- MnFeS3 (P21/m), (010) surface, 9.7 Å film: DFT (PBEsol) (remark: doubtful) mean NN distance 2.167 Å, film thickness measured between the outermost atomic centers 8.614 Å, shortest nearest-neighbor distance 2.093 Å